Calculated properties

Q: What does rev-vdW-DF2//r²SCAN+rVV10 give for the reaction [C5H4N]* + HfCp(NMe2)3 → NMe2* + [C5H4N]Hf(C5H5)(NMe2)2* (HfCp(NMe2)3 = (cyclopentadienyl)tris(dimethylamido)hafnium) at a full inhibitor layer of pyridine (bound by pyridine → C5H4N* + ½ H2; 4.7 per nm²) on bare Cu(111) surface (lateral cell area: 1.48 nm²) (remark: not checked against measurements; from a constrained structure, not a true saddle)?
A: The transition-state energy (relative to the separated reactants) is 5.14 eV and the activation barrier (from the adsorbed state) is 5.69 eV.

Q: What does optB88-vdW//r²SCAN+rVV10 give for the reaction [C2H3O2]* + HfCp2Me2 → Me* + [C2H3O2]Hf(C5H5)2Me (HfCp2Me2 = bis(cyclopentadienyl)dimethylhafnium) at a full inhibitor layer of acetic acid (bound by AcOH + NH2* → C2H3O2* + NH3; 4.3 per nm²), less one molecule per cell, on amorphous Si3N4 with 4.3 NH2 and 4.3 NH per nm² (1.16 nm² cell) (remark: not checked against measurements; its edge-sharing tetrahedra may be unusually reactive; one patch of a glass that a learned potential made; the slab has a lower form)?
A: The transition-state energy (relative to the separated reactants) is 0.99 eV, the activation barrier (from the adsorbed state) is 2.12 eV, the reaction energy (from the separated reactants to the adsorbed products) is -1.75 eV and the reaction energy (from the separated reactants to the separated products) is -0.81 eV.

Q: What does rev-vdW-DF2//r²SCAN+rVV10 give for the reaction O-[C4H12NSi]* + HfCp2Me2 → O-Hf(C5H5)2Me* + [C4H12NSi]Me (HfCp2Me2 = bis(cyclopentadienyl)dimethylhafnium) at a full inhibitor layer of bis(dimethylamino)dimethylsilane (bound by SiMe2(NMe2)2 + H* → SiC4H12N* + C2H7N; 1.7 per nm²) on non-crystalline HfO$_2$ with 6.7 surface OH groups per square nanometer (lateral cell area: 1.19 nm²) (remark: not checked against measurements; a higher saddle may lie on the way; from a constrained structure, not a true saddle; one patch of a glass that a learned potential made)?
A: The transition-state energy (relative to the separated reactants) is 2.85 eV and the activation barrier (from the adsorbed state) is 3.37 eV.

Task: estimate the RPBE//r²SCAN+rVV10 result for the reaction Si(OH)(OtBu)3 → Si(OtBu)3* + OH* (Si(OH)(OtBu)3 = tris(tert-butoxy)(hydroxy)silane) on bare W(110) surface (lateral cell area: 1.13 nm²) (remark: r2SCAN+rVV10 missed its lab check on barriers; crowded by its periodic images; the saddle may be that of another motion).
Answer: transition-state energy (relative to the separated reactants) 1.56 eV and largest barrier from a minimum on the path itself 0.14 eV